DFT results

initially bare Cu(111), then modified (added H: 18.2 per nm²), recoil ejection of H from the surface, kick along the outward normal to the H atom, which has 3 H-Cu bonds to the surface and is outermost, 0.66 nm² cell at 0 K, one trajectory after a recoil of 2.491 eV by r2SCAN molecular dynamics -> ΔPE at 2.55 fs 0.54 eV, ΔPE at 5.75 fs 1.54 eV, ΔPE at 10.77 fs 2.12 eV, ΔPE at 16.95 fs 2.26 eV
pristine W(110), one impact of a neutral 25 eV Cl atom, normal incidence, aimed 0.1 Å from the topmost W atom, impact parameters 0.10 Å to top-layer W and 1.48 Å to W lying 2.1 Å below the top, slab temperature 0 K, depth measured from the topmost host atom (negative above it) by r2SCAN molecular dynamics (remark: one trajectory, not a mean) -> ΔPE at 0.7 fs -1.64 eV, ΔPE at 5.9 fs -2.67 eV, ΔPE at 11 fs -3.35 eV, ΔPE at 16.3 fs 4.95 eV, ΔPE at 20.4 fs 21.59 eV, ΔPE at 27.4 fs -0.93 eV
α-quartz SiO2(0001) with 9.7 geminal silanols per nm², recoil ejection of H from the surface, one trajectory with 7.591 eV imparted along the outward normal to the topmost atom, H, held to the surface by 1 H-O bond, 1.44 nm² surface cell at 0 K by r2SCAN molecular dynamics -> ΔPE at 1.43 fs 0.57 eV, ΔPE at 2.99 fs 2.43 eV, ΔPE at 4.88 fs 4.19 eV, ΔPE at 7.6 fs 5.09 eV, ΔPE at 12.1 fs 5.55 eV, ΔPE at 17.94 fs 5.76 eV
Si0.5Ge0.5(100), with OH on each dimer's Si and H on its Ge, on alternate sides of the row, recoil ejection of GeH from the surface, kick along the outward normal to the group GeH as a whole, which has 1 Ge-Ge and 2 Ge-Si bonds to the surface and whose Ge lies 2.12 Å below the highest atom, 1.22 nm² cell at 0 K, one trajectory after a recoil of 8.166 eV by r2SCAN molecular dynamics -> ΔPE at 144.74 fs 5.99 eV, ΔPE at 182.16 fs 6.38 eV
clean monoclinic HfO₂(-111) surface, one impact of a neutral 5 eV Cl atom, incident along the normal, aimed at a point 0.1 Å from the highest Hf atom, on a line that passes 1.69 Å from O at the top and 0.10 Å from Hf 0.9 Å below the top, slab at 0 K, depths below the host's highest atom, negative above it by r2SCAN molecular dynamics (remark: one trajectory, not a mean) -> ΔPE at 72.9 fs 0.07 eV, ΔPE at 90.2 fs 1.52 eV, ΔPE at 109.6 fs 2.03 eV, ΔPE at 151.4 fs 2.25 eV
H/Si(110) with one H atop every surface Si atom, recoil ejection of H from the surface, one trajectory with 3.803 eV imparted along the outward normal to the topmost atom, H, held to the surface by 1 H-Si bond, 1.25 nm² surface cell at 0 K by r2SCAN molecular dynamics -> ΔPE at 2.09 fs 0.95 eV, ΔPE at 4.69 fs 2.25 eV, ΔPE at 8.37 fs 2.99 eV, ΔPE at 13.33 fs 3.29 eV
pristine Mo(110), one impact of a neutral 25 eV Ar atom, normal incidence, impact parameters 1.56 and 1.68 Å to two top-layer Mo atoms, slab at 0 K, depth measured from the topmost host atom, positive inward by r2SCAN molecular dynamics (remark: one trajectory, not a mean) -> ΔPE at 493.4 fs 8.10 eV
Ge(100)-(2×1), with one SH and one H on each dimer, and every SH on the same side of the row, recoil ejection of Ge(SH) from the surface, single 6.926 eV recoil event, entire Ge(SH) fragment knocked perpendicularly away from the surface, initially held by 3 Ge–Ge bonds with its Ge atom 2.38 Å lower than the highest atom, lateral cell area 1.28 nm², 0 K by r2SCAN molecular dynamics -> ΔPE at 16.19 fs 0.87 eV, ΔPE at 31.59 fs 2.25 eV, ΔPE at 51.39 fs 3.54 eV, ΔPE at 73.39 fs 4.20 eV, ΔPE at 101.99 fs 4.37 eV, ΔPE at 134.12 fs 4.70 eV
pristine Pt(111), one impact of a neutral 4 eV Xe atom, incidence angle 45° from the surface normal, impact parameters 1.84 and 1.91 Å to two top-layer Pt atoms, slab at 0 K, depth measured from the topmost host atom, positive inward by r2SCAN molecular dynamics (remark: one trajectory, not a mean) -> ΔPE at 1.3 fs -0.06 eV, ΔPE at 27.2 fs -0.10 eV, ΔPE at 53.7 fs -0.11 eV, ΔPE at 80.2 fs -0.01 eV, ΔPE at 107.4 fs 0.37 eV, ΔPE at 136.7 fs 1.32 eV
(0001)-oriented graphite, one impact of a neutral 36 eV Ar atom, perpendicular incidence, nominal impact point 0.1 Å from the midpoint of the top layer's widest interatomic gap, incidence axis 1.32 and 1.36 Å from C atoms in that layer, Ts = 0 K, depth zero at the host's topmost atom and increasing into the bulk by r2SCAN molecular dynamics (remark: one trajectory, not a mean) -> ΔPE at 1 fs -0.02 eV, ΔPE at 5.9 fs 0.46 eV, ΔPE at 10.9 fs 3.80 eV, ΔPE at 16.6 fs 15.01 eV, ΔPE at 19.4 fs 20.05 eV, ΔPE at 37.2 fs 20.94 eV
1L-MoS₂, one impact of a neutral 25 eV Ar atom, incident along the normal, aimed at a point 0.1 Å from the highest Mo atom, on a line that passes 1.77 Å from S at the top and 1.80 Å from S at the top, slab at 0 K, depths below the host's highest atom, negative above it by r2SCAN molecular dynamics (remark: one trajectory, not a mean) -> ΔPE at 1.2 fs -0.02 eV, ΔPE at 7.1 fs 0.16 eV, ΔPE at 13.1 fs 1.35 eV, ΔPE at 19.4 fs 5.79 eV, ΔPE at 27 fs 13.33 eV, ΔPE at 38.4 fs 17.53 eV
bare α-Al2O3(0001), recoil ejection of Al from the surface, kick 25° from the outward normal at a random open azimuth to the Al atom, which has 3 Al-O bonds to the surface and is outermost, 1.37 nm² cell at 0 K, one trajectory after a recoil of 18.42 eV by r2SCAN molecular dynamics -> ΔPE at 52.48 fs 13.86 eV, ΔPE at 64.92 fs 14.38 eV
pristine Ru(0001), one impact of a neutral 25 eV Ar atom, perpendicular incidence, nominal impact point 0.1 Å from the midpoint of the top layer's widest interatomic gap, incidence axis 1.46 and 1.58 Å from Ru atoms in that layer, Ts = 0 K, depth zero at the host's topmost atom and increasing into the bulk by r2SCAN molecular dynamics (remark: one trajectory, not a mean) -> ΔPE at 35.8 fs 17.17 eV, ΔPE at 66.7 fs 15.06 eV, ΔPE at 86.5 fs 12.45 eV, ΔPE at 103.6 fs 15.15 eV, ΔPE at 120.1 fs 16.80 eV, ΔPE at 136.4 fs 15.03 eV
β-Si3N4(0001) with 6.0 Cl and 6.0 NH per nm², recoil ejection of Cl from the surface, kick along the outward normal to the Cl atom, which has 1 Cl-Si bond to the surface and is outermost, 1.50 nm² cell at 0 K, one trajectory after a recoil of 5.867 eV by r2SCAN molecular dynamics (remark: the fragment may still share charge with the slab where its flight was stopped) -> ΔPE at 10.3 fs 1.01 eV, ΔPE at 20.8 fs 2.23 eV, ΔPE at 32.8 fs 3.24 eV, ΔPE at 46.3 fs 3.90 eV, ΔPE at 64.3 fs 4.23 eV
initially bare TiN(100), then modified (N replaced by O: 2.8 per nm²), recoil ejection of O from the surface, 9.485 eV primary knock-on atom O, 0.14 Å deeper than the outermost atom, 5 O–Ti bonds to the slab, directed along the normal toward vacuum, 0.71 nm² cell, 0 K, one simulation by r2SCAN molecular dynamics -> ΔPE at 49.74 fs 7.66 eV, ΔPE at 62.43 fs 7.75 eV